Simulation summary

* MnNi3B2C2 (P-6m2, #187): DFT (LDA) net magnetic moment 0.0 μB/atom
* MoSeTe, ultrathin sheet: DFT-PBE lattice constant a 3.431 Å, mean distance to the nearest neighbour 2.611 Å, height between the outermost atoms 3.478 Å, shortest distance from Se to its first shell of neighbours 2.557 Å, longest distance from Se to its first shell of neighbours 2.557 Å
* SnSi3CGe3 (Cm, #8), biaxially strained by -1.5% in the (010) plane: DFT (LDA) density of states within about 0.2 eV of the Fermi level 0.176 states/eV per atom
* Cs2BaSnI6 (P4/m, #83), biaxially strained by -1% in the (001) plane: PET-MAD-S 1.6 (machine-learned potential) energy relative to the unstrained cell 0.961 meV/atom, mean in-plane stress, positive in tension -0.306 GPa
* Cu3SSe2 (P3m1): AM05 (remark: doubtful: it includes the strain energy of another functional's geometry) formation energy -0.1 eV/atom
* InGa5P3As3 (Pm, #6), -4.5% uniaxial strain parallel to [100]: MACE-MPA-0 (machine-learned potential) energy relative to the unstrained cell 14.67 meV/atom, uniaxial stress, positive in tension -4.394 GPa
* MnCo3PbGa3 (R3, #146): optB88-vdW (remark: doubtful) density of states within about 0.2 eV of the Fermi level 0.424 states/eV per atom, spin polarisation near the Fermi level -9.96 %
* GeSn (Fm-3m): DFT-PBEsol volume 23 Å³/atom
* Ge2BiGaS5 (P3m1), at 6 GPa: rev-vdW-DF2 volume 19 Å³/atom
* La3BiAl2O9 (P4/mmm, #123): DFT-r2SCAN (remark: doubtful) density of states within about 0.4 eV of the Fermi level 0.348 states/eV per atom
* Al6Ga2P7N (Cm, #8), shear strain of +4.5% between the [001] and [010] directions: DFT-r2SCAN (remark: doubtful: it includes the strain energy of another functional's geometry) energy relative to the unstrained cell 5.564 meV/atom
* CsRbBr2 (P4/mmm, #123): DFT-HSE06 calculated band gap 5.5 eV